Simulation summary

ScZnGa4 (space group Immm, #71) by r2SCAN meta-GGA => volume 17 Å³/atom
Ba2NiPt4Sn3 (space group P-4m2, #115) by r2SCAN meta-GGA => calculated density 10.5 g cm⁻³
La2Sn5 (space group Cmmm, #65), 119Sn Mössbauer spectroscopy by r2SCAN meta-GGA => site-averaged isomer shift δIS (CaSnO3 or SnO2 reference) 2.39 mm/s
Sc3Se (space group Cmcm, #63) by r2SCAN meta-GGA => logarithmic derivative of the magnetic moment with respect to volume 0.87, bulk modulus −V(∂P/∂V) 72.1 GPa
La6C2NSe3 (space group C2/m, #12) by r2SCAN meta-GGA => number of electrons in occupied 2p states per N atom 4.0, centroid of the occupied N 2p PDOS (EF = 0) -2.44 eV, number of electrons in occupied 4p states per Se atom 4.5, centroid of the occupied Se 4p PDOS (EF = 0) -3.61 eV
Sr11Bi10 (space group I4/mmm, #139) by r2SCAN+rVV10 => calculated density 6.72 g cm⁻³
K2Ag2TiTe4 (space group C222, #21) by r2SCAN+rVV10 => me* along a 0.74 m_0, electron effective mass along b 1.1 m_0, electron effective mass along the c axis 1.1 m_0
zirconium magnesium molybdate (space group Pna2_1, #33) by r2SCAN shifted to the HSE06 gap => refractive index at 589 nm for light polarized along a 1.90, refractive index along the b axis at 589 nm 1.90, n (E ∥ c, λ = 589 nm) 1.89
titanium(III) sulfide (space group P-31c, #163) by r2SCAN meta-GGA => mean Bader effective charge QB of Ti 1.69 e, mean Bader effective charge QB of S -1.13 e
LaMg3Ga2 (space group C2/m, #12) by r2SCAN meta-GGA => EFG tensor eigenvalue Vzz for La 4.70 ×10²¹ V/m², (Vxx − Vyy)/Vzz at the La site 0.03, absolute value of eQV_zz/h at the lanthanum nucleus 23.4 MHz, highest zero-field quadrupole resonance frequency of the La nuclei 5.01 MHz
HfSnSb (space group P4/nmm, #129) by r2SCAN meta-GGA => bulk elastic modulus 96 GPa
Ti2BiAs (space group P6_3/mmc, #194) by r2SCAN meta-GGA => closest Ti–As contact distance 2.54 Å, closest Ti–Bi contact distance 2.90 Å
FePd2Cu2 (space group C2/m, #12) by r2SCAN meta-GGA => Fe-3d N(EF) per eV per Fe atom 0.68, Pd-4d N(EF) per eV per Pd atom 0.25, Cu-3d N(EF) per eV per Cu atom 0.11
La6GaAl (space group I4/mmm) by r2SCAN meta-GGA => shear modulus μ 16.8 GPa, E 43.2 GPa, Poisson ratio 0.29, calculated density 5.84 g cm⁻³, bulk modulus −V(∂P/∂V) 33.7 GPa, universal elastic anisotropy (AU) 2.7
LaCo6Ge4 (space group P-6m2, #187) by r2SCAN meta-GGA => number of electrons in occupied 5d states per La atom 2.5, centroid of the occupied La 5d PDOS (EF = 0) -2.91 eV, number of electrons in occupied 4f states per La atom 0.2, centroid of the occupied La 4f PDOS (EF = 0) -1.77 eV, number of electrons in occupied 3d states per Co atom 7.9, centroid of the occupied Co 3d PDOS (EF = 0) -1.89 eV
C20S2F14 (space group C2/m) by r2SCAN meta-GGA => r2SCAN band gap before spin-orbit correction 2.10 eV
LiSrGa (space group I4/mmm, #139) by r2SCAN meta-GGA => 450 nm reflectance 54 %, 550 nm reflectance 52 %, 633 nm reflectance 55 %, 650 nm reflectance 56 %
NaPb2GaI6 (space group R3, #146) by r2SCAN+rVV10 => formation energy from the elements -0.8 eV atom⁻¹
Cs7Fe4Te8 (space group Cc, #9) by r2SCAN+rVV10 => ⟨V_Bader⟩(Cs) 41.2 Å3, ⟨V_Bader⟩(Fe) 13.9 Å3, ⟨V_Bader⟩(Te) 52.2 Å3
NbCoGe (space group Pnma) by r2SCAN meta-GGA => EFG tensor eigenvalue Vzz for Nb -4.84 ×10²¹ V/m², (Vxx − Vyy)/Vzz at the Nb site 0.69, absolute value of eQV_zz/h at the niobium nucleus 37.5 MHz, highest zero-field quadrupole resonance frequency of the Nb nuclei 6.00 MHz, EFG tensor eigenvalue Vzz for Co 1.76 ×10²¹ V/m², (Vxx − Vyy)/Vzz at the Co site 0.49
Ba3Zr2VO9 (space group C2/m) by r2SCAN+U => mean atomic spin moment of vanadium including its induced spin density 1 μB
Pd8Te2Se (space group C2/m, #12) by r2SCAN meta-GGA => ε″ (interband, 0.5 eV) 67, ε″ (interband, 0.75 eV) 50, ε″ (interband, 1 eV) 40, ε″ (interband, 1.25 eV) 31, ε″ (interband, 1.5 eV) 22, ε″ (interband, 2 eV) 18
Pd4SnSi3 (space group Pm) by r2SCAN meta-GGA => density of states at the Fermi energy 0.26 per eV per atom
ZnFeSiO4 (space group Cmcm, #63) by r2SCAN+U => mean atomic spin moment of iron including its induced spin density 4 μB